| compound | symmetry | system | functional | remark | HSE06 hole effective mass along the lightest direction [m₀] | largest principal hole effective mass (HSE06) [m₀] | assured valence-band density of states effective mass at the HSE06 level [m₀] | p-type Fermi surface complexity factor calculated with the HSE06 hybrid functional | assured hole Fermi surface complexity factor (HSE06) | smallest HSE06 direct gap between the top two valence bands near the band edge [eV] |
|---|---|---|---|---|---|---|---|---|---|---|
| Ag2BeSnTe4 | I-4 | carriers: holes | DFT-HSE06 | - | 0.41 | 0.53 | 0.53 | 1.2 | 1.2 | 0.00 |
| AgCuHgGeS4 | I-4 | carriers: holes | DFT-HSE06 | - | 0.91 | 0.95 | 1.50 | 2.0 | 2.0 | 0.02 |
| orthorhombic InMg₂CuSe₄ | Pmn2₁, orthorhombic | carriers: holes | DFT-HSE06 | - | 1.02 | 1.83 | 1.38 | 0.9 | 0.9 | 0.02 |
| monoclinic Sn₂Hg₃Ag₄Se₉ | Cm, monoclinic | carriers: holes | DFT-HSE06 | - | 0.20 | 4.47 | 0.80 | 2.2 | 2.2 | 0.06 |
| CuInTeS | Cc | carriers: holes | DFT-HSE06 | - | 0.33 | 1.50 | 0.62 | 1.0 | 1.0 | 0.05 |
| orthorhombic Al₄CdAs₄S | Pmn2₁, orthorhombic | carriers: holes | DFT-HSE06 | - | 0.26 | 12.49 | 0.65 | 1.4 | 1.4 | 0.06 |
| monoclinic ZnCu₂SiTe₂S₂ | C2, monoclinic | carriers: holes | DFT-HSE06 | - | 0.21 | 1.71 | 0.53 | 1.5 | 1.3 | 0.24 |
| monoclinic BaAs₂P | C2/m, monoclinic | carriers: holes | DFT-HSE06 | - | 0.15 | 5.23 | 0.54 | 2.6 | 2.6 | 1.46 |
| orthorhombic Sc₂TeSe₂ | Fddd, orthorhombic | carriers: holes | DFT-HSE06 | - | 0.18 | 0.59 | 0.32 | 1.1 | 1.1 | 0.32 |
| BaZnO2 | P3121 | carriers: holes | DFT-HSE06 | - | 3.92 | 4.61 | 3.78 | 1.3 | 1.3 | 0.01 |
| AgGa2AsSe2 | Cc | carriers: holes | DFT-HSE06 | - | 0.24 | 4.11 | 0.69 | 1.5 | 1.5 | 0.06 |
| CuMg2AlSe4 | Pmn21 | carriers: holes | DFT-HSE06 | - | 1.27 | 2.14 | 1.75 | 1.0 | 1.0 | 0.01 |
| monoclinic SnNi₇Ge₁₂O₃₂ | Cm, monoclinic | carriers: holes | DFT-HSE06 | without spin-orbit coupling | 4.01 | 9.24 | 2.71 | 0.5 | 0.5 | 2.32 |
| monoclinic ZnCd₂Se₃ | Cc, monoclinic | carriers: holes | DFT-HSE06 | - | 0.67 | 0.71 | 0.92 | 1.5 | 1.5 | 0.01 |
| In8Al23BiP32 | P-42m | carriers: holes | DFT-HSE06 | - | 0.85 | 1.84 | 1.25 | 1.4 | 1.1 | 1.19 |